Formula; Symmetry; System; experimental value; Theory; Remark; Result
orthorhombic RbInH2; Pnma, #62; -; -; r2SCAN shifted to the HSE06 gap; -; refractive index at 589 nm 3.58
triclinic Ag2RhV2Se6; P-1, #2; -; -; DFT-HSE06; -; calculated least direct gap 1.44 eV
monoclinic (C4N4S4Cl2)(PF6); C2/c, #15; -; -; r2SCAN+rVV10; -; magnetic moment 0.0 μB per atom
MgTaIr2; Pmmm; 193Ir Mössbauer spectrum; -; DFT-r2SCAN; -; "quadrupole splitting (Ir) 2.66 mm/s; field gradient Vzz (Ir) 16.3 ×10²¹ V/m²; field gradient's asymmetry (Ir) 0.59"
bcc elemental lithium; -; -; longitudinal speed of sound 6030 m/s (bcc, 293 K), transverse speed of sound 2.706 km/s (cubic, 0 K), Debye temperature 344 K (calorimetric, limit T to 0 K); DFT-r2SCAN; -; "longitudinal speed of sound 5.88 km/s; transverse speed of sound 2.87 km/s; Debye temperature 308 K"
monoclinic Tl2Fe2Cl7; Cm, #8; -; -; r2SCAN+U+rVV10; -; electron mass (along b) 45 m_e
orthorhombic In2AlN3; Cmc21, #36; In_i center, in equilibrium with the host's decomposition products; -; r2SCAN with HSE06 band edges; further charges may be stable; formation energy with Fermi level at valence band top (charge +3) 0.70 eV
monoclinic Sr2AuZnN; P21/m, #11; gold-197 Mössbauer spectra; -; DFT-r2SCAN; -; "quadrupole splitting (Au) 2.80 mm/s; field gradient Vzz (Au) 23.8 ×10²¹ V/m²; field gradient's asymmetry (Au) 0.84"
I41md NbAs(001) on Aea2 Si2CN4(100); -; -; -; r2SCAN+rVV10; -; interface dipole -0.48 eV
tetragonal ordered In0.75Al0.25Sb; I-42m, #121; V_Sb center; -; DD-RSH-CAM; further charges may be stable; "transition level above valence band (+1/-1) 0.53 eV; transition level below conduction band (+1/-1) 0.38 eV; transition level above valence band (-1/-3) 0.88 eV; transition level below conduction band (-1/-3) 0.03 eV"
tetragonal Ca5Bi3F; I4/mcm, #140; O_F center, in the growth regime where the defect forms most readily; -; r2SCAN+rVV10 with HSE06 band edges; -; "formation energy with Fermi level at valence band top (charge 0) 0.08 eV; formation energy with Fermi level at valence band top (charge -1) 0.09 eV"
orthorhombic RuIrGaAl; Pmmm, #47; -; -; DFT-r2SCAN; -; "quadrupole coupling size (Ir) 232 MHz; highest NQR line (Ir) 118 MHz"
V3RhIr2; P4/mmm; -; -; DFT-r2SCAN; -; "field gradient Vzz (Ir) 8.15 ×10²¹ V/m²; field gradient's asymmetry (Ir) 0.00; quadrupole coupling size (Ir) 161 MHz; highest NQR line (Ir) 80.4 MHz"
Cr(110) on Pd2Si(11−21) (Fe2P structure); -; -; -; r2SCAN+rVV10; -; contact angle 73 degrees
Y2Mn2Ge2C; C2/m; -; -; r2SCAN+SOC; -; "orbital moments (spins along b, Mn) 0.008 μB; orbital moments (spins along [0.28 0 1], Mn) 0.007 μB"
Sr2NdTaO6; P21/c; Nd vacancy; -; DFT-HSE06; 4f levels left out; "transition level above valence band (+3/+2) 0.91 eV; transition level above valence band (+2/+1) 1.21 eV; transition level below conduction band (+2/+1) 4.07 eV; transition level above valence band (+1/0) 1.26 eV; transition level below conduction band (+1/0) 4.01 eV"
a-SiO2/chromium interface; -; -; -; DFT-r2SCAN; a learned potential made the glass; unrelaxed work of separation 1.877 J/m²
orthorhombic V2Co3Ni3; Pmmm, #47; -; -; r2SCAN+SOC; -; orbital moments (spins along c, V) -0.007 μB
tetragonal triiron silicide; P4/mmm, #123; -; -; r2SCAN+SOC; -; "orbital moments (spins along c, Si) -0.002 μB; orbital moments (spins along a, Si) -0.003 μB"
triclinic Mg2ScWO6; P1, #1; -; -; r2SCAN+U; -; "rms displacement at 298 K (Mg, a) 0.071 Å; rms displacement at 298 K (Mg, b) 0.071 Å; rms displacement at 298 K (Mg, c) 0.075 Å; rms displacement at 298 K (Sc, a) 0.062 Å; rms displacement at 298 K (Sc, b) 0.063 Å; rms displacement at 298 K (Sc, c) 0.064 Å"
GdIrGe; Pnma; -; -; DFT-r2SCAN; -; "field gradient Vzz (Ir) 13.3 ×10²¹ V/m²; field gradient's asymmetry (Ir) 0.80"
tetragonal MgMn2Pd9; P4/mmm, #123; -; -; r2SCAN+SOC; -; "magnetic anisotropy constant -0.36 MJ/m³; magnetic anisotropy energy -0.20 meV per magnetic atom"
tetragonal Fe2NiAl4; I4/mmm, #139; -; -; r2SCAN+SOC; -; magnetic anisotropy energy -0.027 meV per magnetic atom
tetragonal MoPd12Ga3; P4/mmm, #123; -; -; r2SCAN+SOC; -; "magnetic anisotropy constant 0.013 MJ/m³; magnetic anisotropy energy 0.019 meV per magnetic atom"
monoclinic Ba2Ir2Sn2N; C2/m, #12; -; -; DFT-r2SCAN; -; "field gradient Vzz (Ir) 7.85 ×10²¹ V/m²; field gradient's asymmetry (Ir) 1"
K2HgPu3O12; P-1; -; -; DFT-r2SCAN; -; net spin moment (with spin-orbit coupling) 1.86 μB per formula unit
tetragonal TiMnCo2Ir2In2; P-4m2, #115; -; -; r2SCAN+SOC; -; "orbital moments (spins along a, Co) 0.028 μB; orbital moments (spins along a, Ir) -0.015 μB"
monoclinic K3FeO3; C2/m, #12; -; -; r2SCAN+SOC; -; "orbital moments (spins along [1 0 −0.52], Fe) 0.017 μB; orbital moments (spins along [0.56 0 1], Fe) 0.017 μB"
monoclinic platinum(IV) pyrophosphate; P21/c, #14; -; -; r2SCAN+SOC; -; "undoped Seebeck coefficient (best conducting, 900 K) -1072 μV/K; undoped Seebeck coefficient (second, 900 K) -1100 μV/K"
orthorhombic AgGaTeSe; I212121, #24; -; -; r2SCAN+rVV10; -; "rms displacement along one axis at 298 K (Ag) 0.188 Å; rms displacement along one axis at 298 K (Ga) 0.121 Å; rms displacement along one axis at 298 K (Te) 0.128 Å; rms displacement along one axis at 298 K (Se) 0.131 Å"
monoclinic ordered BeSiAs1.5P0.5; C2, #5; -; -; DFT-r2SCAN; -; "rms displacement along one axis at 0 K (Be) 0.066 Å; rms displacement along one axis at 0 K (Si) 0.046 Å; rms displacement along one axis at 0 K (As) 0.039 Å; rms displacement along one axis at 0 K (P) 0.046 Å"
monoclinic Cr2VS4; Cm, #8; -; -; DFT-r2SCAN; -; "rms displacement at 298 K (S, a) 0.077 Å; rms displacement at 298 K (S, b) 0.073 Å; rms displacement at 298 K (S, c) 0.073 Å"